Simulation summary

We ran PBEsol on HSE06 geometries on a defect pair of hafnium-site tantalum and hafnium-site lanthanum in ferroelectric orthorhombic hafnium(IV) oxide (charge +1, spin 1/2, about C1 symmetry, nucleus: Ta with 7 O at 1.93 to 2.24 Å, part of the defect, 5.1 Å from the atom with the most spin) (remark: a lower, rearranged state exists; the electron may be partly the host's own) and found that its ∫(ρ↑ − ρ↓) dV over the atom's Voronoi cell is 0.000 electrons.

We ran r2SCAN on HSE06 geometries on a defect pair of nitrogen at an interstitial site and a substitutional sulfur atom in c-elemental silicon (charge 0, spin 1/2, about Cs symmetry, nucleus: Si with 4 Si at 2.36 to 2.37 Å, 5.91 Å from the atom with the most spin, mean of 2 alike) (remark: the cell is far too small for this state) and found that its ∫(ρ↑ − ρ↓) dV over the atom's Voronoi cell is 0.010 electrons.